Computed values

At the r2SCAN+rVV10 level, monoclinic RbBi$_{2}$F$_{7}$ (Cm) shows a total magnetic moment per atom of 0.00 μ_B/atom. At the r²SCAN level, TaMoC2 (R-3m) shows a density ρ of 11.63 g/cm³, a decomposition energy ΔE$_{d}$ (compound minus competing phases) of 157 meV per atom, a cohesive energy of 7.47 eV atom⁻¹ and an electronic density of states at the Fermi level N(E$_{F}$) of 0.43 per eV per atom. According to r²SCAN, Cs2KBiF6 (Fm-3m) has a density ρ of 4.73 g/cm³ and a cohesive energy of 3.83 eV atom⁻¹. At the HSE level, cubic sodium hexafluoroniobate(V) (NaNbF$_{6}$) (Fm$\bar{3}$m) shows a theoretical band-gap energy of 7.78 eV. According to GGA-PBE, half-Heusler ZrPdPb (F$\bar{4}$3m) has a density ρ of 9.88 g/cm³, a decomposition energy ΔE$_{d}$ (compound minus competing phases) of -46 meV per atom and a cohesive energy of 4.80 eV atom⁻¹. At the HSE level, orthorhombic PbBiTh$_{4}$N$_{4}$ (Cmme) shows a theoretical band-gap energy of 0.00 eV. At the GGA-PBE level, tetragonal Ni$_{2}$Ir$_{3}$Cu$_{5}$ (P$\bar{4}$) shows a total magnetic moment per atom of 0.00 μ_B/atom. According to GGA-PBE, orthorhombic cobaltic sulfide (Co$_{2}$S$_{3}$) (Pbcn) has a volume of 13.6 A^3/atom.